Computed values

Compound	Symmetry	System	Theory	Remark	Substitution energy [eV]
Ge5Mo3Si3V	Pm, No. 6	Sb substituting for Ge (Sb_Ge) (site 1 of 5), sublattice concentration 1/10	DFT (r2SCAN)	-	0.4
WMo4N5	P-6m2	O substituting for N (site 3 of 3), 1 in 20	DFT (LDA)	doubtful: it includes the strain energy of another functional's geometry	0.2
BaRu2AsP	I4mm	Ge substituting for As, 1 in 5	DFT-PBEsol	-	0.6
O6RuSr2Ti	Fm-3m, No. 225	Bi substituting for Ru (Bi_Ru), sublattice concentration 1/4	DFT (r2SCAN)	-	2.0
IrPdTi6	Pm-3, No. 200	Co substituting for Ir (Co_Ir), sublattice concentration 1/4	r2SCAN+rVV10	-	2.2
BaGa9Ir2	P6/mmm, No. 191	Ru substituting for Ir (Ru_Ir), sublattice concentration 1/4	SG4	doubtful: it includes the strain energy of another functional's geometry	0.2
hexagonal Ga2S3	P61	Sb substituting for S (site 1 of 3), 1 in 18	DFT-PBEsol	doubtful	2.1
HP2-SiS2	P21/c	W substituting for Si (site 1 of 3), 1 in 12	DFT-PBEsol	-	2.5
D019 SnTi3	P6_3/mmc, No. 194	Al substituting for Sn (Al_Sn), sublattice concentration 1/6	DFT (r2SCAN)	-	0.1
Al2C2Nb3W	P3m1, No. 156	P substituting for C (P_C) (next to 6 Nb), sublattice concentration 1/8	mBEEF	doubtful: it includes the strain energy of another functional's geometry	1.8
In6N2P3As	Cm	Sb substituting for As, 1 in 4	r2SCAN+D4	-	0.6
Cu3SbSe4	P-43m, No. 215	P substituting for Se (P_Se), sublattice concentration 1/16	DFT-PBEsol	-	0.6
Cu3Au-type Ni3Sn	-	Zn substituting for Sn (Zn_Sn), sublattice concentration 1/8	DFT (r2SCAN)	-	0.4
Co7Ge6Ti4	Im-3m, No. 229	W substituting for Ti (W_Ti), sublattice concentration 1/8	DFT (r2SCAN)	doubtful: the cells may be in different spin or electronic states, so their differences needn't come from the stated change	2.4
AsMgNaO4	I-4, No. 82	Si substituting for As (Si_As), sublattice concentration 1/5	r2SCAN+rVV10	-	-2.1
merenskyite (palladium ditelluride)	-	Au substituting for Pd (Au_Pd), sublattice concentration 1/9	PET-OMat-S (machine-learned potential)	-	0.7
CuGa4Ni	Fmmm, No. 69	Li substituting for Ni (Li_Ni), sublattice concentration 1/4	GAM	-	1.1
Ga2Sc5Te	Fmmm, No. 69	Al substituting for Ga (Al_Ga), sublattice concentration 1/8	TM	doubtful: it includes the strain energy of another functional's geometry	0.7
GaAlB2As4	Amm2	Hg substituting for Ga, 1 in 4	hybrid DFT (HSE06)	doubtful: it includes the strain energy of another functional's geometry	1.8
zinc-blende HgSe	F-43m	Be substituting for Hg, 1 in 16	hybrid DFT (HSE06)	-	-0.8
Ba2Au4Sn3Sb	C222	Cs substituting for Ba, 1 in 6	DFT (r2SCAN)	doubtful: it includes the strain energy of another functional's geometry	2.1
AuIn3Mg12	P4/mmm, No. 123	Tl substituting for In (Tl_In) (site 1 of 2), sublattice concentration 1/6	WC	doubtful: it includes the strain energy of another functional's geometry	0.1
silver indium selenide	R-3m, No. 166	P substituting for In (P_In), sublattice concentration 1/7	hybrid DFT (HSE06)	doubtful: it includes the strain energy of another functional's geometry	1.7
PS2Zr2	R-3m, No. 166	I substituting for S (I_S), sublattice concentration 1/14	DFT (LDA)	doubtful: it includes the strain energy of another functional's geometry	0.3
ZnMoO4	P2/c	Ti substituting for Zn, 1 in 4	r2SCAN+D3(BJ)-ATM	-	-3.3
L12 GeNi3	-	Si substituting for Ge (Si_Ge), sublattice concentration 1/8	DFT-PBEsol	-	-0.7
AlCuPt2	P4/mmm, No. 123	Ni substituting for Al (Ni_Al), sublattice concentration 1/8	BEEF-vdW	-	2.2
ilmenite NiTiO3	R-3	As substituting for Ni, 1 in 8	BEEF-vdW	not the ground state; doubtful: it includes the strain energy of another functional's geometry	0.9
AsBa3Sr	R-3m, No. 166	K substituting for Ba (K_Ba), sublattice concentration 1/21	DFT (r2SCAN)	-	0.8
Br3PbTl	Cmcm, No. 63	Cl substituting for Br (Cl_Br) (2-fold site), sublattice concentration 1/18	DFT (r2SCAN)	-	-0.2
O1-NiO2	P-3m1	Se substituting for O, 1 in 18	r2SCAN+D3(BJ)	-	1.4
kotulskite (PdTe)	P63/mmc	S substituting for Te, 1 in 16	PET-MAD-S 1.6 (machine-learned potential)	-	0.6